Simulation summary

When an O atom (neighbours Ga at 1.81 Å (which has 4 O), In at 2.11 Å (5 O), In at 2.18 Å (5 O)) in non-crystalline In–Ga–Zn oxide with [In]:[Ga]:[Zn] = 2:3:1 (defect-free, melt-quenched sample 7, broadened by 1 eV, energy scale aligned to the experimental peak of ZnO) is calculated with r²SCAN with a full core hole (remark: not checked against measurements; a learned potential made the glass), the peak cross-section of the O K-edge absorption (1st of 3 peaks) is 1.02 Mb, the peak cross-section of the O K-edge absorption (2nd of 3 peaks) is 0.80 Mb and the peak cross-section of the O K-edge absorption (3rd of 3 peaks) is 0.37 Mb.
We ran r²SCAN with half a core hole on an O atom (neighbours Zn at 1.91 Å (which has 3 O), Zn at 1.97 Å (4 O), In at 2.15 Å (5 O), Zn at 2.19 Å (5 O)) in non-crystalline In–Ga–Zn oxide with [In]:[Ga]:[Zn] = 2:1:1 (defect-free, melt-quenched sample 7, broadened by 1 eV, energy scale aligned to the experimental peak of ZnO) (remark: not checked against measurements; a learned potential made the glass) and found that its peak cross-section of the O K-edge absorption (1st of 3 peaks) is 1.14 Mb, its peak cross-section of the O K-edge absorption (2nd of 3 peaks) is 0.84 Mb and its peak cross-section of the O K-edge absorption (3rd of 3 peaks) is 0.62 Mb.
When an O atom (neighbours Ga at 1.83 Å (which has 4 O), Ga at 1.91 Å (4 O), Zn at 1.93 Å (4 O)) in amorphous Ga-Zn oxide (Ga:Zn = 2:1) (defect-free, quenched sample 2, 1 eV broadening, energy scale calibrated to ZnO's measured peak) is calculated with r²SCAN with half a core hole (remark: not checked against measurements; a learned potential made the glass), the peak cross-section of the O K-edge absorption (1st of 2 peaks) is 1.50 Mb and the peak cross-section of the O K-edge absorption (2nd of 2 peaks) is 0.88 Mb.
We ran r²SCAN with half a core hole on an O atom (neighbours Ga at 1.78 Å (which has 3 O), Zn at 1.94 Å (4 O), Zn at 2.05 Å (4 O); 2.56 Å from the defect) at an O vacancy (charge +2; the missing O was bonded to 1 Ga and 2 Zn; nearest metals Zn at 2.1 Å, Zn at 2.1 Å, Ga at 2.5 Å, Zn at 2.9 Å and Zn at 3.3 Å) in a-Ga-Zn-O (cation ratio Ga:Zn = 1:2) (broadened by 1 eV, energy scale aligned to the experimental peak of ZnO) (remark: not checked against measurements; a learned potential made the glass; includes a lasting rearrangement of the glass) and found that its peak cross-section of the O K-edge absorption (1st of 4 peaks) is 1.04 Mb, its peak cross-section of the O K-edge absorption (2nd of 4 peaks) is 0.93 Mb, its peak cross-section of the O K-edge absorption (3rd of 4 peaks) is 0.80 Mb and its peak cross-section of the O K-edge absorption (4th of 4 peaks) is 0.52 Mb.
When an O atom (neighbours In at 2.03 Å (which has 5 O), In at 2.15 Å (5 O), In at 2.28 Å (6 O)) in amorphous InGaZnO4 cooled from the melt at 270 K/ps (defect-free, melt-quenched sample 8, broadened by 1 eV, energy scale aligned to the experimental peak of ZnO) is calculated with r²SCAN with half a core hole (remark: not checked against measurements; a learned potential made the glass), the peak cross-section of the O K-edge absorption (1st of 3 peaks) is 1.16 Mb, the peak cross-section of the O K-edge absorption (2nd of 3 peaks) is 0.89 Mb and the peak cross-section of the O K-edge absorption (3rd of 3 peaks) is 0.57 Mb.
When an O atom (neighbours In at 2.06 Å (which has 5 O), In at 2.07 Å (5 O), In at 2.08 Å (6 O); 2.41 Å from the defect) at an O vacancy (charge +2; the missing O was bonded to 4 In; nearest metals In at 2.4 Å, In at 2.4 Å, In at 2.6 Å, In at 2.7 Å and Ga at 3.3 Å) in non-crystalline In–Ga–Zn oxide with [In]:[Ga]:[Zn] = 3:2:1 (broadened by 1 eV, energy scale aligned to the experimental peak of ZnO) is calculated with r²SCAN with a full core hole (remark: not checked against measurements; a learned potential made the glass; includes a lasting rearrangement of the glass), the peak cross-section of the O K-edge absorption (1st of 3 peaks) is 1.04 Mb, the peak cross-section of the O K-edge absorption (2nd of 3 peaks) is 0.82 Mb and the peak cross-section of the O K-edge absorption (3rd of 3 peaks) is 0.35 Mb.
We ran LAK with a full core hole on r²SCAN geometries on an O atom (neighbours In at 2.11 Å (which has 5 O), In at 2.12 Å (6 O), In at 2.13 Å (4 O); 2.41 Å from the defect) at an O vacancy (charge +2; the missing O was bonded to 4 In; nearest metals In at 2.4 Å, In at 2.4 Å, In at 2.6 Å, In at 2.7 Å and In at 3.6 Å) in a-In-Zn-O (cation ratio In:Zn = 5:1) (broadened by 1 eV, energy scale aligned to the experimental peak of ZnO) (remark: not checked against measurements; a learned potential made the glass) and found that its peak cross-section of the O K-edge absorption (1st of 3 peaks) is 0.80 Mb, its peak cross-section of the O K-edge absorption (2nd of 3 peaks) is 0.46 Mb and its peak cross-section of the O K-edge absorption (3rd of 3 peaks) is 0.41 Mb.
When an O atom (neighbours Zn at 2.01 Å (which has 4 O), Zn at 2.01 Å (4 O), In at 2.16 Å (5 O), In at 2.27 Å (6 O)) in a-In-Zn-O (cation ratio In:Zn = 1:5) (defect-free, melt-quenched sample 1, broadened by 1 eV, energy scale aligned to the experimental peak of ZnO) is calculated with LAK with a full core hole on r²SCAN geometries (remark: not checked against measurements; a learned potential made the glass), the peak cross-section of the O K-edge absorption (1st of 2 peaks) is 1.02 Mb and the peak cross-section of the O K-edge absorption (2nd of 2 peaks) is 0.96 Mb.
We ran r²SCAN with half a core hole on an O atom (of a hydroxyl; neighbours Zn at 1.91 Å (which has 4 O), In at 2.18 Å (6 O); H at 0.973 Å; 0.97 Å from the defect) at interstitial H (charge +1; as a hydroxyl; nearest metals Zn at 2.4 Å, Ga at 2.6 Å, In at 2.7 Å, Ga at 2.9 Å and Ga at 3.3 Å) in non-crystalline In–Ga–Zn oxide with [In]:[Ga]:[Zn] = 1:4:1 (broadened by 1 eV, energy scale aligned to the experimental peak of ZnO) (remark: not checked against measurements; a learned potential made the glass) and found that its peak cross-section of the O K-edge absorption (1st of 3 peaks) is 0.90 Mb, its peak cross-section of the O K-edge absorption (2nd of 3 peaks) is 1.33 Mb and its peak cross-section of the O K-edge absorption (3rd of 3 peaks) is 0.48 Mb.
We ran LAK with a full core hole on r²SCAN geometries on an O atom (neighbours Ga at 1.89 Å (which has 4 O), Zn at 1.96 Å (4 O), In at 2.24 Å (5 O), Zn at 2.27 Å (5 O)) in non-crystalline In–Ga–Zn oxide with [In]:[Ga]:[Zn] = 5:1:6 (defect-free, melt-quenched sample 6, broadened by 1 eV, energy scale aligned to the experimental peak of ZnO) (remark: not checked against measurements; a learned potential made the glass) and found that its peak cross-section of the O K-edge absorption (the only peak) is 1.16 Mb.
When an O atom (neighbours Ga at 1.82 Å (which has 4 O), In at 2.09 Å (6 O), In at 2.09 Å (5 O)) in non-crystalline In–Ga–Zn oxide with [In]:[Ga]:[Zn] = 3:1:1 (defect-free, melt-quenched sample 7, broadened by 1 eV, energy scale aligned to the experimental peak of ZnO) is calculated with LAK with a full core hole on r²SCAN geometries (remark: not checked against measurements; a learned potential made the glass), the peak cross-section of the O K-edge absorption (1st of 2 peaks) is 1.07 Mb and the peak cross-section of the O K-edge absorption (2nd of 2 peaks) is 0.87 Mb.
When an O atom (neighbours Ga at 1.90 Å (which has 4 O), Ga at 1.93 Å (4 O), Ga at 2.12 Å (5 O), In at 2.20 Å (6 O)) in a-In-Ga-O (cation ratio In:Ga = 1:5) (defect-free, melt-quenched sample 7, broadened by 1 eV, energy scale aligned to the experimental peak of ZnO) is calculated with r²SCAN with a full core hole (remark: not checked against measurements; a learned potential made the glass), the peak cross-section of the O K-edge absorption (1st of 2 peaks) is 1.45 Mb and the peak cross-section of the O K-edge absorption (2nd of 2 peaks) is 0.95 Mb.
We ran r²SCAN with a full core hole on an O atom (neighbours In at 2.07 Å (which has 5 O), In at 2.15 Å (5 O), In at 2.21 Å (6 O), In at 2.30 Å (6 O)) in glassy In2O3 (defect-free, melt-quenched sample 5, broadened by 1 eV, energy scale aligned to the experimental peak of ZnO) (remark: not checked against measurements; a learned potential made the glass) and found that its peak cross-section of the O K-edge absorption (1st of 3 peaks) is 0.97 Mb, its peak cross-section of the O K-edge absorption (2nd of 3 peaks) is 0.63 Mb and its peak cross-section of the O K-edge absorption (3rd of 3 peaks) is 0.65 Mb.
We ran r²SCAN with half a core hole on an O atom (neighbours Ga at 1.85 Å (which has 4 O), In at 2.10 Å (4 O), In at 2.49 Å (6 O)) in amorphous In-Ga-Zn oxide (In:Ga:Zn = 4:1:1) (defect-free, quenched sample 7, 1 eV broadening, energy scale calibrated to ZnO's measured peak) (remark: not checked against measurements; a learned potential made the glass) and found that its peak cross-section of the O K-edge absorption (1st of 2 peaks) is 1.17 Mb and its peak cross-section of the O K-edge absorption (2nd of 2 peaks) is 0.62 Mb.
We ran r²SCAN with a full core hole on the mean spectrum of 8 random O atoms in non-crystalline In–Ga–Zn oxide with [In]:[Ga]:[Zn] = 2:1:3 (defect-free, melt-quenched sample 1, broadened by 1 eV, energy scale aligned to the experimental peak of ZnO) (remark: not checked against measurements; a learned potential made the glass) and found that its peak cross-section of the O K-edge absorption (1st of 2 peaks) is 0.99 Mb and its peak cross-section of the O K-edge absorption (2nd of 2 peaks) is 0.72 Mb.
We ran r²SCAN with half a core hole on the mean spectrum of 8 random O atoms in non-crystalline In–Ga–Zn oxide with [In]:[Ga]:[Zn] = 1:1:2 (defect-free, melt-quenched sample 5, broadened by 1 eV, energy scale aligned to the experimental peak of ZnO) (remark: not checked against measurements; a learned potential made the glass) and found that its peak cross-section of the O K-edge absorption (the only peak) is 1.20 Mb.